First-principles data

| formula | case | method | remark | result |
|---|---|---|---|---|
| low-density amorphous structure of InGaZnO4 at 5.53 grams per cubic centimetre | In atom (bonded to 6 O; 3.46 Å from the defect) at interstitial H (charge +1; as a hydroxyl; nearest metals Ga at 2.4 Å, Ga at 2.5 Å, In at 2.7 Å, Ga at 2.8 Å and In at 3.5 Å) | r²SCAN | such values missed their lab check, which had only other elements; a learned potential made the glass; the sign means little, as η is near 1 | ¹¹⁵In quadrupolar coupling constant C_Q -142 MHz; η (EFG) 0.92 |
| amorphous InGaO_x (In/Ga = 3/1) | In atom (with a share of the trapped electrons; neighbours O at 2.15, 2.18, 2.21 and 2.29 Å; nearest metal In at 3.12 Å; 3.82 Å from the defect) at interstitial H (charge -1; as a hydroxyl; nearest metals In at 2.6 Å, In at 2.6 Å, In at 3.2 Å, Ga at 3.2 Å and In at 3.3 Å) | LAK on r2SCAN geometries | such values missed their lab check, which had only other elements; a learned potential made the glass; it may ionize in a larger cell; metals trap two of the electrons, and in HSE06 such forms are almost never as stable as charge +1 | ¹¹⁵In quadrupolar coupling constant C_Q 162 MHz; η (EFG) 0.65 |
| amorphous InGaZnO_x (In/Ga/Zn molar ratio 2/1/1) | In atom (bonded to 6 O; 3.98 Å from the defect) at an O vacancy holding one H (charge -1; as H on metal; the missing O was bonded to 2 Ga and 1 Zn; nearest metals Ga at 1.7 Å, Ga at 1.9 Å, Zn at 2.4 Å, Ga at 2.6 Å and Ga at 3.7 Å) | HSE06 on r2SCAN geometries | such values missed their lab check, which had only other elements; a learned potential made the glass; the structure isn't a minimum in HSE06; metals trap two of the electrons, and in HSE06 such forms are almost never as stable as charge +1 | ¹¹⁵In quadrupolar coupling constant C_Q -135 MHz |
| amorphous InGaZnO_x (In/Ga/Zn molar ratio 5/1/3) | In atom (with a share of the trapped electrons; neighbours O at 2.10, 2.23 and 2.26 Å; nearest metal Zn at 2.55 Å; 2.17 Å from the defect) at an O vacancy holding one H (charge -1; as H on metal; the missing O was bonded to 2 In, 1 Ga and 1 Zn; nearest metals Ga at 2.0 Å, In at 2.2 Å, In at 2.2 Å, Zn at 2.3 Å and In at 3.4 Å) | LAK on r2SCAN geometries | such values missed their lab check, which had only other elements; a learned potential made the glass; it may ionize in a larger cell; metals trap two of the electrons, and in HSE06 such forms are almost never as stable as charge +1 | ¹¹⁵In quadrupolar coupling constant C_Q -431 MHz; η (EFG) 0.39 |
| a-In2O3 | In atom (bonded to 4 O; 3.03 Å from the defect) at interstitial H (charge -1; as H on metal; nearest metals In at 1.7 Å, In at 2.0 Å, In at 3.0 Å, In at 3.1 Å and In at 3.1 Å) | r²SCAN | such values missed their lab check, which had only other elements; a learned potential made the glass; usually not the lowest form at this charge; includes a lasting rearrangement of the glass | ¹¹⁵In quadrupolar coupling constant C_Q -159 MHz; η (EFG) 0.23 |